DFT results

Within HSE06 hybrid DFT, a sheet of InSe is found to have a VBM depth below vacuum of 6.47 eV.
A 2D slab of InGaSe2 (indium gallium selenide) (Cm) (1-layer-thick film) was studied in optB86b-vdW, where its VBM depth below vacuum equals 5.96 eV.
Within DFT (PBE), a Cd2SSe(11-20) slab (R-3m) (3.9 Å thick film) is found to have a VBM depth below vacuum of 5.32 eV.
Within HSE06 hybrid DFT, a wurtzite magnesia(11-20) slab (6.6 Å thick film) is found to have a VBM depth below vacuum of 6.71 eV. Experimentally, MgO (Fm-3m) has an ionisation energy of 6.7 eV (MIES).
Within DFT (PBEsol), the (100) surface of SnSiO4 (P-421m) (4.5 Å film) is found to have a VBM depth below vacuum of 7.98 eV.
A sheet of WMoSTe3 (Cm) (2 layers) was studied in r²SCAN+rVV10 (remark: doubtful), where its VBM depth below vacuum equals 5.28 eV.
The (010) surface of Ca2PbO4 (Pbam) (14.9 Å film) was studied in HSE06@PBE, where its VBM depth below vacuum equals 6.17 eV.
a Ga3Al2AsSb4(100) slab (Imm2) (8.6 Å thick film) was studied in DFT-LDA, where its VBM depth below vacuum equals 4.89 eV.
Within DFT (PBE), a Cu4OSe(110) slab (P-43m) (13.2 Å thick film) is found to have a VBM depth below vacuum of 5.07 eV.
a rock salt magnesium sulphide(110) slab (Fm-3m) (11.0 Å thick film) was studied in r²SCAN+D3(BJ), where its VBM depth below vacuum equals 5.30 eV.
The (110) surface of rock-salt CsCl (Fm-3m) (12.2 Å film) was studied in HSE06 hybrid DFT, where its VBM depth below vacuum equals 6.44 eV. When CsCl (Pm-3m) is measured, the ionisation energy is 7.71 eV (photoelectric threshold).
Within rev-vdW-DF2, a cadmium metagermanate(11-20) slab (R-3c) (7.9 Å thick film) is found to have a VBM depth below vacuum of 6.75 eV.
Within DFT (PBEsol), the (11-20) face of CdMgTe2 (cadmium magnesium telluride) (P3m1) (9.3 Å thick film) is found to have a VBM depth below vacuum of 5.70 eV.
a zinc blende SiGe(110) slab (film thickness: 3.9 Å, termination: H) was studied in DFT (PBE), where its VBM depth below vacuum equals 4.78 eV.
The (010) face of InGaAlSb3 (indium gallium aluminum antimonide) (Cm) (13.3 Å thick film) was studied in DFT (PBEsol), where its VBM depth below vacuum equals 4.62 eV.
Within DFT (PBE), the (101) surface of ThCr2Si2-type BaRu2As2 (I4/mmm) (4.0 Å film) is found to have a VBM depth below vacuum of 4.22 eV.